At the GGA-PBEsol level, CuAgNiCo (Pmm2, #25) shows an E_MAE (easy axis > 0) of 0.062 meV/atom, a MAE per unit volume (positive for easy-axis anisotropy) of 0.815 MJ/m³, an orbital moment of the most magnetic element of 0.120 μB, a Poisson's ratio (Hill) of 0.349, a longitudinal wave speed c_L in a polycrystal of 5.037 km/s and a polycrystalline shear wave velocity of 2.425 km/s.

At the SOGGA level, NiFeSe (P-3m1, #164) (in the unit cell of FeNiTe) (remark: doubtful: a control may not isolate what it is meant to, or may not be quite as described) shows an E_MAE (easy axis > 0) of 0.018 meV/atom and a MAE per unit volume (positive for easy-axis anisotropy) of 0.165 MJ/m³.

At the GGA-PBEsol level, Al4InFe5 (P4/mmm, #123) (remark: doubtful) shows an E_MAE (easy axis > 0) of -0.052 meV/atom and a MAE per unit volume (positive for easy-axis anisotropy) of -0.666 MJ/m³.

According to GGA-PBEsol, Ni4PtCoMn4 (P4/m, #83) (remark: not the ground state; doubtful) has an E_MAE (easy axis > 0) of -0.045 meV/atom and a MAE per unit volume (positive for easy-axis anisotropy) of -0.626 MJ/m³.

At the LDA level, MnCo7 (Fm-3m) (remark: doubtful) shows an E_MAE (easy axis > 0) of 0.000 meV/atom, a MAE per unit volume (positive for easy-axis anisotropy) of 0.000 MJ/m³ and an orbital moment of the most magnetic element of 0.020 μB.

At the GGA-PBEsol level, PdIrFe4Si2 (P-4m2, #115) (remark: doubtful) shows an E_MAE (easy axis > 0) of 0.030 meV/atom and a MAE per unit volume (positive for easy-axis anisotropy) of 0.395 MJ/m³.

According to GGA-PBEsol, Fe2WCSn (P4/mmm, #123) ((001) plane strained biaxially by +2%, remaining dimensions unchanged) (remark: doubtful) has an E_MAE (easy axis > 0) of 0.311 meV/atom and a MAE per unit volume (positive for easy-axis anisotropy) of 3.779 MJ/m³.

According to LDA, 1T-VTe2 (remark: doubtful) has an E_MAE (easy axis > 0) of -0.120 meV/atom and a MAE per unit volume (positive for easy-axis anisotropy) of -0.775 MJ/m³.

According to LDA, Al6CrTi (P4/mmm, #123) (remark: doubtful) has an E_MAE (easy axis > 0) of -0.002 meV/atom, a MAE per unit volume (positive for easy-axis anisotropy) of -0.023 MJ/m³ and an orbital moment of the most magnetic element of -0.011 μB.

At the GGA-PBEsol level, Cu3Pt2Co (Pmmm, #47) ((001) in-plane biaxial strain of +1%) (remark: doubtful) shows an E_MAE (easy axis > 0) of 0.023 meV/atom and a MAE per unit volume (positive for easy-axis anisotropy) of 0.288 MJ/m³.

According to GGA-PBEsol, InAu2Mn (Pmmm, #47) (remark: doubtful) has an E_MAE (easy axis > 0) of -0.064 meV/atom.

According to LDA, PbFe2La (P6_3/mmc, #194) (remark: doubtful: the result may have an error that comes from the set-up or the analysis) has an E_MAE (easy axis > 0) of -0.042 meV/atom and a MAE per unit volume (positive for easy-axis anisotropy) of -0.328 MJ/m³.